DFT results

Within PBEsol, Sr2RuSnO6 (I4/m) (-0.8% uniaxial strain along [001]) is found to have a cell parameter a of 5.601 Å, a unit-cell parameter c of 8.052 Å, a D_calc of 6.455 g/cc, a mean NN distance of 2.104 Å, a minimum first-shell coordination distance d_min of Sn of 2.053 Å and a longest center-to-vertex distance in the Sn coordination polyhedron of 2.058 Å.
Within SCAN, Ge2Si5C5 (P3m1) (at 1 GPa) is found to have a near-Fermi-level density of states (DOS, window half-width ≈ 0.4 eV) of 0.202 states/eV per atom.
Experimentally, FeCo (Pm-3m) has an ordered moment of 3.05 μB (ordered CsCl type, for Fe, approximate). Within PBE, FeCo (Pm-3m) is found to have a near-Fermi-level density of states (DOS, window half-width ≈ 0.2 eV) of 0.673 states/eV per atom, a spin polarization near EF of -59.38 % and a maximum local spin moment of 2.736 Bohr magnetons.
WTiO5 (Pmn2_1) (under biaxial strain of -0.5% in the (010) plane) was studied in PBEsol, where its cell parameter a equals 3.755 Å, its unit-cell edge length b equals 3.869 Å, its unit-cell parameter c equals 12.45 Å, its D_calc equals 5.723 g/cc, its mean NN distance equals 1.797 Å and its minimum first-shell coordination distance d_min of W equals 1.755 Å.
Within PBEsol, Ni6Pd3Fe2Mn (Pmm2) ((001) biaxial strain, ε∥ = +2.4%, ε⊥ = 0) is found to have a magnetization M of 1.2 μB/atom.
Within PBE, scandium orthotantalate (I4_1/a) (+1.12% shear, axes [110] and [001]) is found to have a harmonic mean of the directional hole effective masses of 1.774 m_e, an E_strained − E_unstrained of 0.006 meV atom⁻¹ and a shear stress of 0.014 GPa.
Within MACE-MPA-0+D3(BJ) (machine-learned potential), B2NP (Cmm2) (at 1 GPa) (remark: doubtful: it relaxed to a cell whose proportions differ from the given one's by over 8%) is found to have a V/N of 11 A^3/atom.
TiTa2HfSi4 (Pmmm) (under 20 GPa) was studied in PBEsol, where its V/N equals 14 A^3/atom.
HgZnS2 (P3m1) was studied in PBE, where its average electron effective mass equals 0.06 m_e.
Pd2Pt2GeSi3 (Pm) (under biaxial strain of +0.5% in the (001) plane) was studied in PBE, where its V/N equals 16 A^3/atom.
WTa3O8 (Pmmm) was studied in PET-OMat-S (machine-learned potential), where its V/N equals 12 A^3/atom.
Experiment gives GaAs (zincblende, F-43m) a band gap of 1.43 eV. Within HSE06, 2H-gallium monoarsenide is found to have a calculated electronic band gap of 1.0 eV.
CrNb3Ti2N6 (Cm) was studied in PET-OMat-S (machine-learned potential) (remark: without LO-TO splitting), where its highest phonon wavenumber at q = 0 (without LO–TO splitting) equals 604 cm⁻¹.
Within PBE, Ni4GeSi3 (R3) (+0.5% biaxial strain in the (0001) plane) is found to have a lattice strain perpendicular to the (0001) planes of -0.546 %.
Li2SrTaNbO7 (P4/mmm) was studied in MACE-MPA-0 (machine-learned potential), where its formation energy per atom equals -2.9 eV atom⁻¹.
Si4C3Ge (Cm) was studied in PBEsol, where its near-Fermi-level density of states (DOS, window half-width ≈ 0.2 eV) equals 0.150 states/eV per atom.